Task: estimate the transition-state theory on rev-vdW-DF2//r2SCAN+rVV10 result for the reaction O-H* + Ru(EtCp)2 → O-Ru(EtCp)* + EtCpH (Ru(EtCp)2 = bis(ethylcyclopentadienyl)ruthenium) at a full inhibitor layer of benzoic acid (bound by PhCOOH + OH* → C7H5O2* + H2O; 3.4 per nm²) on a-SiO2 (4.1 OH/nm²) (cell footprint 1.45 nm², gas pressure set to 10 Pa) (remark: not checked against measurements; from a constrained structure, not a true saddle; one patch of a glass that a learned potential made; the final products' energy is unknown; the slab has a lower form; with estimated vibrations).
Answer: log10 of net reaction events per site per second at 150 °C, disregarding competing reactions -79.1, log10 of net reaction events per site per second at 250 °C, disregarding competing reactions -64.6 and log10 of net reaction events per site per second at 350 °C, disregarding competing reactions -54.8

Q: What does transition-state theory on HSE06-D3(BJ)//r2SCAN+rVV10 give for the reaction O-[C3H9Si]* + HfCl4 → O-HfCl3* + [C3H9Si]Cl at a full inhibitor layer of (dimethylamino)trimethylsilane (bound by SiMe3(NMe2) + H* → SiC3H9* + C2H7N; 3.1 per nm²) on hydroxylated monoclinic HfO2(-111), with 2.3 terminal OH and 2.3 bridging OH per nm² (1.31 nm² cell, gas at 10 Pa) (remark: not checked against measurements; a higher saddle may lie on the way; with estimated vibrations)?
A: The log10 of net reaction events per site per second at 150 °C, disregarding competing reactions is -24.2, the log10 of net reaction events per site per second at 250 °C, disregarding competing reactions is -19.9 and the log10 of net reaction events per site per second at 350 °C, disregarding competing reactions is -16.9.